Calculated properties

[hybrid DFT (HSE06)] interstitial oxygen near the interface between amorphous ZrO2 and the underlying amorphous Al2O3, 0.2 Å into the amorphous Al2O3 layer from interface #2, charge-0 geometry bonded to 1 Al + 1 O + 2 Zr, charge--2 geometry bonded to 2 Al + 1 Zr (remark: one site in one model; a metastable level; this method missed its lab check): (0/-1) charge transition level above the VBM of amorphous ZrO2 = 2.42 eV, trap depth below the conduction band of amorphous ZrO2, 0/-1 transition = 2.64 eV, (0/-1) charge transition level above the VBM of amorphous Al2O3 = 2.03 eV, trap depth below the conduction band of amorphous Al2O3, 0/-1 transition = 3.41 eV